Calculated properties

Task: estimate the PBEsol result for In3AlN4 (C2/m) (uniaxial [001] strain of +2%).
Answer: calculated minimum direct band gap 1.337 eV

Q: What does GW (G₀W₀@LDA) give for cuprite dicopper oxide (biaxially strained by +4.5% in the (001) plane, cell otherwise fixed)?
A: The calculated minimum direct band gap is 1.103 eV.
Measurements on unstrained Cu2O (cubic, Pn-3m) find a band gap of 2.17 eV (298 K).